At the anisotropic Eliashberg theory in r²SCAN level, Ga3Zn5Ba2 (space group Amm2) (spin-orbit: if heavy) shows an anisotropic Eliashberg Tc with the r2SCAN functional (incl. SOC correction, if any) of 1.5 K.
According to anisotropic Eliashberg theory in r²SCAN, Cu2Li (space group Fd-3m) (spin-orbit: if heavy) has an anisotropic Eliashberg Tc with the r2SCAN functional (incl. SOC correction, if any) of 0.0 K.